Computed values

Si–O bond scission in Si(OH)3-OSi(OH)3, a molecular model of SiO2, via acidic hydrolysis with H3O⁺ in water, 3 further explicit waters, etchant at 1 mol/L, associative path; PBE0-D3(BJ)/SMD//B3LYP-D4 (remark: this method missed its lab check; probably too high, as the hydronium must stay beside the bond); Gibbs energy barrier at 25 °C (largest rise from the reactants or any minimum reached first) 89.9 kJ/mol; log10 of the Eyring rate per bond in s⁻¹ (25 °C, 1 mol/L of etchant) -3.0
Cl/Si(100)-(2×1) (1 ML, one Cl per dimer atom), C atom (in C3H6O2; bonded to 2 O and C, and to Si of the surface) of reacted EtCOOH (inserted into a surface Si-Si bond), coverage 0.85 per nm²; PBEsol ΔSCF on r2SCAN+rVV10 geometries (remark: other products may be lower); core-level C 1s binding energy (from the vacuum level of the adsorbate-free surface, calibrated to one measured line) 292.41 eV
amorphous Si3N4 film surface with NH2 and NH site densities of 4.3 and 4.3 nm⁻², respectively, reaction N-H* + SiH3(NiPr2) → N-SiH3* + HNiPr2 (SiH3(NiPr2) = (diisopropylamino)silane), 1.16 nm² cell; r2SCAN+rVV10 (remark: this method missed its lab check on barriers; a lower path may exist; its edge-sharing tetrahedra may be unusually reactive; one patch of a glass that a learned potential made; the slab has a lower form); activation barrier (from the adsorbed state) 1.21 eV; transition-state energy (relative to the separated reactants) 0.53 eV
vacancy-compensated Tb-doped Pca2₁ Hf0.5Zr0.5O2, Tb on 12.5% of cation sites and vacancies on 3.12% of O sites, stress-free, one quasi-random Hf14Zr14Tb4O62 cell, single domain, axis 1 the long one and 3 along the polarization as counted from fluorite; DFT (PBEsol) (remark: not checked against measurements; functionals disagree widely); piezoelectric constant d33 -1.3 pm/V; piezoelectric constant d33,f of a clamped film (along c) -1.67 pm/V
amorphous phase of In-Ga-Zn-O with 2:2:1 cation stoichiometry, In atom (neighbours O at 2.13, 2.14, 2.16, 2.22 and 2.25 Å; H at 1.87 Å; nearest metal Ga at 3.07 Å; 1.87 Å from the defect) at interstitial H (charge -1; as H on metal; nearest metals In at 1.9 Å, In at 2.0 Å, In at 2.8 Å, In at 3.1 Å and In at 3.4 Å); r2SCAN ΔSCF (remark: not checked against measurements; a learned potential made the glass; usually not the lowest form at this charge; without the cell's charged background, about 0.2 eV higher per unit of positive charge); core-level In 3d binding-energy shift (relative to its element's mean in the defect-free film) -0.57 eV
bare NiAl(110) against amorphous SiO2 terminated by 4.1 OH per nm², initial uptake of Mo(CO)6 with no inhibitor, precursor at 10 Pa; transition-state theory on rev-vdW-DF2//r2SCAN+rVV10 (no better than guessing on published processes) (remark: this method missed its lab check on sticking probabilities; first steps on ideal surfaces, not a film's selectivity; one patch of a glass that a learned potential made; the limits are for a further step that takes 1 s or no time; the slab has a lower form; this approach missed its lab check on selectivity); lower limit of log10 of the uptake rate on NiAl(110) over that on SiO2 (250 °C) 6.1; lower limit of log10 of the uptake rate on NiAl(110) over that on SiO2 (350 °C) 3.0; upper limit of log10 of the uptake rate on NiAl(110) over that on SiO2 (250 °C) 7.9; upper limit of log10 of the uptake rate on NiAl(110) over that on SiO2 (350 °C) 6.3
gaseous CH2F, name: fluoromethyl radical; ωB97M-V//ωB97X-D3(BJ); C 2p share of the orbital emptied by vertical ionization 80 %; F 2p share of the orbital emptied by vertical ionization 15 %; root-mean-square radius of the orbital emptied by vertical ionization 1.2 Å
the aqueous equilibrium [Al(H2O)6]³⁺ + C2O4²⁻ ⇌ [Al(C2O4)(H2O)4]⁺ + 2 H2O, ligand, in any protonation state: oxalate; ωB97M-V/SMD//B3LYP-D4 with 12 explicit outer waters plus a DLPNO-CCSD(T) correction found without them (remark: the same calculation in ωB97M-V/SMD missed its lab check; the method's mean absolute error on like measurements is 2.3 log units); log10 of the binding constant at 25 °C 13.9